First-principles data

GGA-PBEsol run on tetragonal MgMnPd4Au2N2 in I4/mmm (remark: not the ground state) finished: formation energy = -0.2 eV per atom
GGA-PBEsol run on cubic Na3AuO in Pm-3m finished: formation energy = -0.8 eV per atom